Computed values

When Ag (fcc) Σ=3 asymmetric tilt boundary, GB planes (551̄)/(117), rotation axis [11̄0] is calculated with r²SCAN (remark: not checked against measurements; a lower structure may exist), the ideal fracture energy referenced to plain, relaxed crystal surfaces is 1.82 J m⁻².
We ran r²SCAN on the Σ5 (110)/(7-10)[001] asymmetric tilt grain boundary in bcc Ta (remark: not checked against measurements; may depend on the cell's size) and found that its ideal fracture energy referenced to plain, relaxed crystal surfaces is 3.75 J m⁻².
We ran r²SCAN on the Σ3(221̄)/(001)[11̄0] asymmetric tilt GB in diamond cubic Ge (remark: not checked against measurements) and found that its ideal fracture energy referenced to plain, relaxed crystal surfaces is 2.34 J m⁻² and its ideal work of cleavage of the bulk crystal on the GB planes is 2.89 J m⁻².
We ran r²SCAN on the Σ3 (11 11 -7)/(-1 -1 17)[1-10] asymmetric tilt grain boundary in fcc Al (remark: not checked against measurements; a lower structure may exist) and found that its ideal fracture energy referenced to plain, relaxed crystal surfaces is 1.62 J m⁻².
When the (404̄3) boundary between twin-related grains of WC in the WC crystal structure is calculated with r²SCAN (remark: not checked against measurements), the ideal fracture energy referenced to plain, relaxed crystal surfaces is 4.35 J m⁻² and the ideal work of cleavage of the bulk crystal on the GB planes is 8.02 J m⁻².
We ran r²SCAN on the Σ33 [11̄0](554) symmetric tilt CSL boundary in BCC W (remark: not checked against measurements) and found that its ideal fracture energy referenced to plain, relaxed crystal surfaces is 5.06 J m⁻² and its ideal work of cleavage of the bulk crystal on the GB planes is 7.83 J m⁻².
We ran r²SCAN on the Σ9 (771)/(-5-57)[1-10] asymmetric tilt grain boundary in rock-salt TiN (remark: not checked against measurements; a lower structure may exist) and found that its ideal fracture energy referenced to plain, relaxed crystal surfaces is 3.60 J m⁻².